Computed values

hybrid DFT (HSE06) predicts that EuGeBr4 (C2) has a calculated lowest direct bandgap of 2.51 eV.